Calculated properties

The reaction Si3H8(g) + H* → Si2H5* + SiH4(g) (exchange with a surface group; the molecule's Si atom gives one of its own H atoms to the leaving group, and takes the surface's) at a surface Si atom that is rebonded to a step on hydrogen-passivated silicon (001) 2×1 surface having SB steps with rebonded edge atoms (4.73 nm² cell) was studied in transition-state theory on r2SCAN+rVV10 (remark: not checked against measurements), where its log10 of the reaction rate per free site in s⁻¹ from the gas at 1 Torr and 400 °C equals -9.4, its log10 of the reaction rate per free site in s⁻¹ from the gas at 1 Torr and 600 °C equals -6.9, its log10 of the reaction rate per free site in s⁻¹ from the gas at 1 Torr and 800 °C equals -5.3, its log10 of the reaction rate per free site in s⁻¹ from the gas at 1 Torr and 1000 °C equals -4.1, its log k (base 10, s⁻¹) referenced to the adsorbed state, T = 400 °C equals -1.0 and its log k (base 10, s⁻¹) referenced to the adsorbed state, T = 600 °C equals 2.1.